Calculated properties

Q: What does r2SCAN meta-GGA give for tetragonal CdLi2GeS4 (space group No. 121)?
A: The B_0 is 45 GPa.

Q: What does r²SCAN+rVV10 give for hexagonal Sb2Te (space group No. 164)?
A: The B_0 is 35 GPa.

Task: estimate the r2SCAN meta-GGA result for CoOs2As6 (space group P-1).
Answer: B_0 164 GPa

Task: estimate the r²SCAN+rVV10 result for tetragonal SnAg4 (space group No. 87).
Answer: B_0 101 GPa

Q: What does r²SCAN+rVV10 give for tetragonal Ru2YSi2 (space group No. 139)?
A: The B_0 is 165 GPa.

Task: estimate the r²SCAN+rVV10 result for orthorhombic Al3MgSiP5 (space group No. 21).
Answer: B_0 88 GPa

Q: What does r2SCAN meta-GGA give for tetragonal ZnSi6P2 (space group No. 141)?
A: The B_0 is 94 GPa.

Q: What does r2SCAN meta-GGA give for cubic LiSiB (space group No. 216)?
A: The B_0 is 121 GPa.

Task: estimate the r2SCAN meta-GGA result for WReB8 (space group P-6m2).
Answer: B_0 314 GPa

Q: What does r2SCAN meta-GGA give for orthorhombic Cr4SiB4 (space group No. 71)?
A: The B_0 is 273 GPa.

Q: What does r2SCAN meta-GGA give for hexagonal Hg2Y (space group No. 191)?
A: The B_0 is 74 GPa.

Q: What does r2SCAN meta-GGA give for triclinic Ga10Zn2SiAs2Te13 (space group No. 1)?
A: The B_0 is 23 GPa.

Task: estimate the r2SCAN meta-GGA result for cubic PtScLiSi (space group No. 216).
Answer: B_0 133 GPa

Q: What does r2SCAN meta-GGA give for monoclinic Re2U2C3 (space group No. 12)?
A: The B_0 is 183 GPa.

Task: estimate the DFT (PBEsol) result for hexagonal BeScB (space group No. 194).
Answer: B_0 138 GPa

Q: What does r²SCAN+rVV10 give for orthorhombic MoAu2O4 (space group No. 21)?
A: The B_0 is 49 GPa.